Compound	Space group	Method	Result
GdHoCu2O2Se2	P4mm	r²SCAN	net magnetic moment excluding Ho 4f moments 0.00 μB per formula unit
Li2GdHoF8	I-4	r²SCAN	net magnetic moment excluding Ho 4f moments 7 μB per formula unit; magnetization excluding the Ho 4f moments 0.57 T
Na4CeHo3S8	R-3m	r²SCAN	net magnetic moment excluding Ho 4f moments 1 μB per formula unit; magnetization excluding the Ho 4f moments 0.032 T
EuHo2S4	Pnma	r²SCAN	net magnetic moment excluding Ho 4f moments 0.00 μB per formula unit